Calculated properties

r2SCAN meta-GGA gives the CsCl-type NiAl(110) / about 10 Å of melt-quenched Ti2ON / CsCl-type NiAl(110) junction (best of 3 small samples by total energy, bottom/middle/top order, close-packed rows ∥ close-packed rows) (remark: a learned potential made the glass) an area-normalized net Bader charge of the bottom NiAl slab of -1.7 e/nm², a net Bader charge of the Ti2ON normalised by interface area of 3.6 e/nm² and an upper-NiAl net Bader charge per unit area of -1.9 e/nm². r2SCAN meta-GGA gives the CsCl-type NiAl(110) / 3 atomic planes of Ta-terminated rock-salt TaN(111) / CsCl-type NiAl(110) junction (listed from the bottom up, matched at 8:11:8 surface cells, strained by up to 2.4%, each crystal's close-packed rows turned from the last one's by 8° then 8°) (remark: an idealized interface) an area-normalized net Bader charge of the bottom NiAl slab of -1.2 e/nm², a net Bader charge of the TaN normalised by interface area of 2.4 e/nm² and an upper-NiAl net Bader charge per unit area of -1.2 e/nm².